DFT results

crystal, symmetry, case, method, remark, result
bare Co(0001), -, "reaction Hf(NMe2)4 → C8H23HfN4* + H* (by C-H scission; Hf(NMe2)4 = tetrakis(dimethylamido)hafnium) at a full inhibitor layer of bis(dimethylamino)dimethylsilane (bound by SiMe2(NMe2)2 → SiC6H17N2* + ½ H2; 0.7 per nm²), 1.47 nm² cell, gas at 10 Pa", transition-state theory on rev-vdW-DF2//r2SCAN+rVV10, not checked against measurements; with estimated vibrations, log10 of the rate constant of the reaction from the adsorbed state in s⁻¹ (250 °C) -0.3
gas-phase dissociative ionization e⁻ + SeH(NHMe) → Se(NHMe) + H⁺ + 2 e⁻, -, -, PBE0-D3(BJ)//ωB97X-D3(BJ), not checked against measurements, thermochemical threshold energy at 0 K 16.29 eV
alpha-quartz SiO₂, -, "interstitial He atom, in the lowest-energy configuration along its migration path", HSE06, not checked against measurements, relaxation volume (charge 0) 9.1 Å³
polar orthorhombic Hf₀.₅Zr₀.₅O₂ with Ti substituting for 6.25% of the cations, -, "(111) thin film, in-plane biaxial strain 0%, one Hf₁₅Zr₁₅Ti₂O₆₄ quasirandom supercell, homogeneous ferroelectric switching with the path passing through the tetragonal polymorph", r2SCAN+rVV10, -, volume per cation site (at the transition state) 33.51 Å³; calculated band gap (at the transition state) 3.60 eV
"Cu (111), bare", -, "(cyclopentadienyl)tris(dimethylamido)hafnium adsorbed on a full inhibitor layer of butylamine (bound by BuNH2 → C4H10N* + ½ H2; 6.1 per nm²), lateral cell area: 1.48 nm²", rev-vdW-DF2//r2SCAN+rVV10, not checked against measurements, molecular adsorption energy (negative if bound) -0.42 eV
a-In-Ga-O (cation ratio In:Ga = 2:1), -, "In atom (bonded to 5 O; 3.54 Å from the defect) at an O vacancy (charge +2; the missing O was bonded to 1 In and 2 Ga; nearest metals Ga at 2.1 Å, In at 2.4 Å, Ga at 2.6 Å, In at 3.3 Å and In at 3.3 Å)", HSE06 on r2SCAN geometries, "such values missed their lab check, which had only other elements; a learned potential made the glass", quadrupole coupling C_Q of ¹¹⁵In 223 MHz
ordered Hf₀.₅Zr₀.₅O₂, "Pc, No. 7", "Fe substituting for Hf, alloy with ordered site occupancies, energetically preferred defect structure taken separately for each charge", HSE06, not checked against measurements, "relaxation volume (charge -1, Fermi level at the valence band top) -0.7 Å³; relaxation volume (charge -1, Fermi level at the conduction band bottom) -2.5 Å³"
asymmetric 61.9° grain boundary (1 -5 5)/(-7 -1 1) (Σ17) in CsCl-type ScAl, -, -, PBEsol + Landauer transport, the same calculation in r2SCAN missed its lab check on pure metals' clean boundaries; a lower structure may exist; may depend on the cell's size; may not be converged, specific resistance 3.85 fΩ m²; mean electron reflection probability (incident from the (1 -5 5) grain) 59.8 %; mean electron reflection probability (incident from the (-7 -1 1) grain) 59.0 %; Landauer conductance per area 0.1545 ×10¹⁵ S/m²
Mo(110) with half a monolayer of O adsorbed at three-fold hollows in a (2×1) pattern, -, "Cl atom (in AlCl2; bonded to Al; Cl-Al 2.12 Å) of reacted AlCl3 (split into AlCl2 (on O) and Cl (on Mo)), coverage 0.89 × 10¹⁴ cm⁻²", r2SCAN ΔSCF on r2SCAN+rVV10 geometries, "its lab check passed, but had no case like this; other products may be lower", "core-level Cl 2p3/2 binding energy (from the Fermi level, calibrated to one measured line) 198.97 eV"
N₂ interstitial in amorphous InGaZnO₄ with a low mass density of 4.75 g cm⁻³, -, "at a site next to a void, relaxing in charge state 0 to molecular N₂ with one N not bonded to any metal and the other bonded to Zn at 2.39 Å, Fermi level at the CBM, relative to N₂ gas", HSE06, a learned potential made the glass; not checked against measurements; without dispersion; one site in one model, formation energy (charge 0) -0.12 eV
wurtzite-type Al₀.₆₇Sc₀.₃₃N with yttrium substituted on 12.5% of the cation sites, -, "stress-free, Al₂₆Sc₁₆Y₆N₄₈ SQS supercell, one configuration", r2SCAN+rVV10, -, effective coordination number of Al 3.9; mean bond length of Al 1.916 Å; effective coordination number of Sc 4.0; mean bond length of Sc 2.098 Å; effective coordination number of Y 4.2; mean bond length of Y 2.232 Å
the reaction Al(CH3)Cl* → AlCl* + CH3* on Al/Ir-terminated IrAl(110), -, -, harmonic transition-state theory on rev-vdW-DF2, this method missed its lab check on barriers; no saddle was found on the path, "log10 of the forward rate constant in s⁻¹ (200 °C) 8.8; log10 of the forward rate constant in s⁻¹ (300 °C) 9.5; log10 of the forward rate constant in s⁻¹ (400 °C) 10.0; log10 of the backward rate constant in s⁻¹ (300 °C, per site at unit coverages) 8.3"
SiMe3(OH) adsorbed on bare W(110), -, "coverage 0.88 per nm², intact", vdW-DF2, the same calculation in r2SCAN+rVV10 missed its lab check, adsorption energy (negative if bound) -0.80 eV
gas-phase reaction MnCp(CO)2(OH2) → MnCp(CO)(OH2) + CO, -, -, a collision-limit estimate on r2SCAN-D4//PBE0-D3(BJ), not checked against measurements; a ground state's spin is unsure, log10 of an upper bound on the high-pressure rate constant in s⁻¹ (200 °C) -2.6; log10 of an upper bound on the high-pressure rate constant in s⁻¹ (300 °C) 1.6; log10 of an upper bound on the high-pressure rate constant in s⁻¹ (400 °C) 4.5
[SbCl₃(OH)]⁻(aq), -, "disphenoidal geometry, multiplicity 1", ωB97M-V/SMD//B3LYP-D4 with no outer waters, -, HOMO energy -8.949 eV; LUMO energy (may be a diffuse state) 0.480 eV; continuum solvation energy -210.3 kJ/mol; dipole moment (about the center of mass) 3.87 D
hydroxylated m-ZrO₂(1̄11) with 4.5 bridging OH/nm², -, "reaction O-H* + Hf(NMe2)4 → O-Hf(NMe2)3* + HNMe2 (Hf(NMe2)4 = tetrakis(dimethylamido)hafnium) at a full inhibitor layer of (dimethylamino)trimethylsilane (bound by SiMe3(NMe2) + H* → SiC3H9* + C2H7N; 3.0 per nm²), less one molecule per cell,, 1.33 nm² supercell, gas pressure 10 Pa", transition-state theory on r2SCAN+rVV10, not checked against measurements; with estimated vibrations, Arrhenius activation energy of the reaction from the adsorbed state (250 °C) 0.45 eV; log10 of the prefactor of the reaction from the adsorbed state in s⁻¹ (250 °C) 13.1; log10 of the rate constant of the reaction from the adsorbed state in s⁻¹ (250 °C) 8.7; log10 of the reverse rate constant in s⁻¹ (250 °C) 9.0; log10 of the reaction probability per collision (250 °C) -6.5
gas-phase reaction HfCpCl3 + cyclo[OSiH2OSiH2OSiH2OSiH2] → Hf(OSiH2OSiH2OSiH2OSiH2(cyclo[CHCHCHCHCH]))Cl3, -, second reactant: a molecular model of a siloxane ring of four Si; surface modeled: silica, transition-state theory with Eckart tunneling on ωB97M-V//ωB97X-D3(BJ), "not checked against measurements; another of the model's groups binds in the highest saddle, which may lie too low", "log10 of the reaction probability per collision (100 °C, high-pressure limit) -30.9; log10 of the reaction probability per collision (200 °C, high-pressure limit) -26.0; log10 of the reaction probability per collision (300 °C, high-pressure limit) -22.8; log10 of the reaction probability per collision (400 °C, high-pressure limit) -20.5"
the aqueous cleavage of the Si-Br bond of Si(SiH3)3-Br (a cluster model of silicon after a halogen's etch) by OH⁻, -, "3 further explicit waters, etchant at 1 mol/L, direct path with no adduct", ωB97M-V/C-PCM//B3LYP-D4, "this method missed its lab check; the change with temperature is unreliable; rough, as its top isn't a saddle", "log10 of the Eyring rate per bond in s⁻¹ (80 °C, 1 mol/L of etchant) 5.3"
wurtzite GaN with Mg on 12.5% of the cation sites and Zr on 12.5% of the cation sites, -, "stress-free, one quasi-random Ga36Mg6Zr6N48 cell, uniform polarization reversal through the layered hexagonal structure", LDA, not checked against measurements, "switching barrier 263.1 meV per formula unit; energy of the reversed state relative to the start, with the dopants left in place -2.9 meV per formula unit; spontaneous polarization (half the charge switched along c) 123.7 μC/cm²"
amorphous In-Ga oxide (In:Ga = 1:5), -, "In atom (bonded to 6 O; 2.48 Å from the defect) at interstitial H (charge +1; as a hydroxyl; nearest metals Ga at 2.4 Å, Ga at 2.5 Å, In at 2.5 Å, Ga at 2.8 Å and Ga at 2.9 Å)", HSE06 on r2SCAN geometries, "such values missed their lab check, which had only other elements; a learned potential made the glass", quadrupole coupling C_Q of ¹¹⁵In -166 MHz
a-In-Zn-O (cation ratio In:Zn = 1:3), -, "O atom (bonded to 2 In and 2 Zn; 2.56 Å from the defect) at an O vacancy (charge +2; the missing O was bonded to 1 In and 3 Zn; nearest metals Zn at 1.9 Å, In at 2.6 Å, Zn at 2.7 Å, Zn at 2.7 Å and Zn at 3.1 Å)", HSE06 on r2SCAN geometries, "such values missed their lab check; a learned potential made the glass; the sign means little, as η is near 1", quadrupole coupling C_Q of ¹⁷O -2.62 MHz
a-SiO₂-coated a-InGaZnO₄ (model structure 2), -, In atom (bonded to 5 O at 2.06 to 2.25 Å; 2.7 Å from the defect's centre; 0.3 Å into the amorphous InGaZnO4 from the interface) at an O vacancy with added H (charge +3; 0.4 Å into the amorphous InGaZnO4 from the interface) in a stack, HSE06, one small model of the interface; includes a wider rearrangement of the stack; atoms move off their sites; the passivant doesn't stay bonded at the defect, intrinsic-atomic-orbital (IAO) charge of In (ground state) 1.25 e
the second intermediate in the aqueous cleavage of the Si-N bond of Si(NH2)2F-NHSiH3 (a cluster model of silicon nitride) by HF, -, "3 further explicit waters, etchant at 1 mol/L, associative path; at this point: adduct", B3LYP-D4/C-PCM, -, Si-N distance (bond to the leaving group) 1.775 Å; Si-O distance (new bond) 2.008 Å; angle between the new bond and the bond to the leaving group 173 degrees
the gas-phase reaction GeCl4(PMe3) → GeCl4 + PMe3, -, -, PBE0-D3(BJ), not checked against measurements, bond dissociation enthalpy at 298 K 47.9 kJ/mol; reaction entropy at 298 K and 1 bar 158 J/(mol K)